DFT results

We ran PBEsol on randomly distributed substitutional As on Al sites in cubic Al in Fm$\bar{3}$m (concentration of 12.0 per 100 host sites) and found that its typical nearest-neighbor distance d(As–As) is 3.23 angstrom, its typical nearest-neighbor distance from As to Al is 2.69 angstrom and its typical nearest-neighbor distance d(Al–Al) is 2.80 angstrom.